{"compound": "Ti3S2Se4", "space_group": "P3m1, trigonal", "method": "rVV10", "density of states within about 0.2 eV of the Fermi energy [states/eV per atom]": 0.294}